{"compound": "Cs4Au2HCl", "space_group": "P2/m, monoclinic", "method": "HISS", "V/N [Å^3/atom]": 44}
{"compound": "Y2CoPtB", "space_group": "P4/mmm, tetragonal", "method": "PBEsol", "V/N [Å^3/atom]": 18}
{"compound": "Ti2NiAg", "space_group": "Fm-3m, cubic", "method": "PBEsol", "V/N [Å^3/atom]": 15}
{"compound": "W2NiPt", "space_group": "Pmmm", "method": "HSE06", "V/N [Å^3/atom]": 14}